{"compound": "ordered AlSb0.125As0.875", "space_group": "F-43m", "system": "interstitial Mn (Mn_i), alloy with an ordered atomic arrangement", "method": "DD-RSH-CAM", "distance from the Mn atom to its nearest neighbour, As (charge +2) [Å]": 2.55, "distance from the Mn atom to its nearest neighbour, As (charge +1) [Å]": 2.54}